Simulation summary

LaRh [Cmcm] / DFT-r2SCAN / volume 23.6 Å³/atom
Zr₂GeO₆ [C2/c] / DFT-r2SCAN / volume 10.8 Å³/atom
Ge₃O₅ [P2₁/c] / DFT-r2SCAN / volume 10.6 Å³/atom
NaCuNi₃O₈ [R3̄m], nonmagnetic calculation / r2SCAN+U / volume 12.0 Å³/atom
Sc₂IrO₅ [P2₁/c] / DFT-r2SCAN / volume 11.2 Å³/atom
Na₄RuO₄ [I4/m] / DFT-r2SCAN / volume 13.1 Å³/atom
BaPt₅In₂ [Imm2] / DFT-r2SCAN / volume 20.4 Å³/atom
MgZn₂Sb₂As₄ [C2/m] / r2SCAN+rVV10 / volume 22.3 Å³/atom
Cu5AgP2 [P-4] / r2SCAN+rVV10 / volume 13.2 Å³/atom
La₃NbS₅ [C2/m] / r2SCAN+rVV10 / volume 23.0 Å³/atom
LaMn₃AlN₄ [P1̄] / DFT-r2SCAN / volume 12.2 Å³/atom
AgRuTaO₅ [Pca2₁] / DFT-r2SCAN / volume 12.2 Å³/atom